At the hybrid DFT (HSE06) level, substitutional Au on the Si site with added H near the Si₄O₅N₂/Si(001) interface (z = 3.4 Å into Si, with z = 0 at interface 1) (remark: one site in one model; shallow levels aren't counted) shows a stable charge with the Fermi level at the VBM of Si of 1 e and a stable charge with the Fermi level at the CBM of Si of -1 e.
At the TASK level, a near-interface hydrogen interstitial in SiO₂/Si(001) model 2 (0.1 Å deep in the Si from interface 1, bonds to 2 Si at charge +1 vs. 1 Si at charge -1) (remark: one site in one model; shallow levels aren't counted; includes a wider rearrangement of the stack; its rebonding leaves an atom further out short of a bond; its depth differs with its charge) shows a stable charge with the Fermi level at the VBM of Si of 1 e and a stable charge with the Fermi level at the CBM of Si of -1 e.